First-principles data

Crystal, Space group, Functional, Interband ε2 at 3 eV, Interband ε2 at 5 eV
Ag6 Au5 Sn1, Immm, r²SCAN, 4.6, 4.1